Calculated properties

crystal; system; method; remark; result
single H2O inserted into amorphous In-Ga-Zn oxide (2:1:2 cation ratio) as an intact molecule or an OH pair; at a site beside a void where it rests at charge 0 as two hydroxyls, with O bonded to In at 2.10 Å, In at 2.12 Å, and O bonded to Zn at 2.06 Å, Zn at 2.16 Å, In at 2.32 Å; HISS; "a learned potential made the glass; not checked against measurements, and a related check on crystals missed; one site in one model; includes a lasting rearrangement of the glass"; E(2 OH) − E(intact molecule) -0.96 eV
adsorbate-free W(110) against non-crystalline Si3N4 with 4.3 NH2 and 4.3 NH per square nanometre; "initial uptake of tetrakis(dimethylamido)hafnium after the inhibitor butyl(dimethylamino)dimethylsilane (100 Pa; a layer with a one-molecule gap in each cell wherever it stays), 10 Pa precursor partial pressure"; transition-state theory on r2SCAN+rVV10 (no better than guessing on published processes); "this method missed its lab check on sticking probabilities; first steps on ideal surfaces, not a film's selectivity; one patch of a glass that a learned potential made; the limits are for a further step that takes 1 s or no time; the slab has a lower form; this approach missed its lab check on selectivity; uptake on W(110) is rough"; "lower limit of log10 of the uptake-rate ratio W(110)/Si3N4 at 250 °C -4.5; lower limit of log10 of the uptake-rate ratio W(110)/Si3N4 at 350 °C -5.0; upper limit of log10(R_W(110)/R_Si3N4) for uptake at 250 °C -2.5; upper limit of log10(R_W(110)/R_Si3N4) for uptake at 350 °C -2.1"
a free-standing (-111) film of 6 cation layers cut from monoclinic (P21/c) HfO2; bare, doped with 1 Si for Hf per 44 Å² cell, dopants in the outermost cation layer; r2SCAN+rVV10; this method missed its lab check; E_seg (vs. middle of the slab, negative = favorable) -1.114 eV per Si
polar orthorhombic (Pca21) ZrO2 with Ba on 6.25% of the cation sites and compensating vacancies on 3.12% of the O sites; stress-free, one quasi-random Zr30Ba2O62 cell; r2SCAN; not checked against measurements; ⟨ε∞⟩ 4.95
gas-phase reaction SiH2Me2 → SiHMe + CH4; -; r2SCAN-D4//PBE0-D3(BJ); -; enthalpy change of the reaction at 298 K 237.7 kJ mol⁻¹
Si–H bond oxidation in SiHF2-H by aqueous HO2⁻; 1 M etchant, +3 explicit H2O, multi-step oxidation; DLPNO-CCSD(T)/CBS//B3LYP-D4 plus ωB97M-V/SMD solvation; this method missed its lab check; "Gibbs free energy barrier at 25 °C (largest rise from the reactants or any preceding minimum) 82.3 kJ mol⁻¹; log10 of the per-bond transition state theory rate in s⁻¹ at 25 °C in 1 M etchant -1.6"
hydroxylated α-Al2O3(0001) surface with 15.3 bridging OH groups per nm²; "Cl atom (bonded to Sn; accepting an H bond from O; one of 4 alike) of intact adsorbed SnCl4, adsorbate coverage of 0.73 per nm²"; PBEsol ΔSCF on r2SCAN+rVV10 geometries; "not checked against measurements; a bond of the surface opens"; Cl 2p3/2 binding energy shift relative to Cl bonded to Sn in gas-phase SnCl4 -2.83 eV
vapor-phase conversion of Co(CO)3 into CoH(NH2)(CO)3 via NH3 oxidative addition; -; CCSD(T)//ωB97X-D3(BJ); "the same calculation in ωB97M-V missed its lab check on transition metals' reaction enthalpies; a large T1 diagnostic; a species has a lower, rearranged form"; ΔH of reaction at 298 K 6.9 kJ mol⁻¹
InGaZnO4 in the amorphous phase; O atom (bonded to 1 In and 2 Ga at 1.85 to 2.09 Å), quenched structure 7, no defects; HSE06 on r2SCAN geometries; "such values missed their lab check; a learned potential made the glass"; ¹⁷O C_Q 7.28 MHz
glassy AlOF; reaction Al(PMe3)* + 3 F* → Al vacancy + AlF3(PMe3)(g) at a top Al atom (originally bonded to 4 F and 2 O), rebuilt surface structure, A_cell = 1.39 nm²; RPBE//r2SCAN+rVV10; "not checked against measurements; a state may be metastable; one site of one small amorphous model"; ΔE_des of the etch product 1.64 eV
cubic indium(III) oxide; bismuth substituting for indium, In site type: 6 × O at mean 2.19 Å, spin polarization 1 μB at q = +1 and 0 μB at q = 0; r2SCAN; "the host also self-traps holes; such barriers missed their lab check, and real ones can be far lower"; "classical barrier for hole capture at charge state 0 (configuration-coordinate diagram) 0.10 eV; non-radiative hole-capture barrier by Marcus theory, starting from charge state 0 0.11 eV"
H-terminated Si(100)-(2×1) (one H per dimer atom); "C atom (in C11H21O2; bonded to 2 C and O) of reacted 2,2,6,6-tetramethyl-3,5-heptanedione (enol) (turned into C11H21O2 (with H from the slab, on Si)), adsorbate coverage of 0.42 per nm²"; r2SCAN+rVV10; other products may be lower; "shortest C-C bond distance 1.34 Å; largest bond length d(C–C) 1.51 Å; C–O bond length 1.36 Å; height h above the top non-H atom of the adsorbate-free slab 3.7 Å"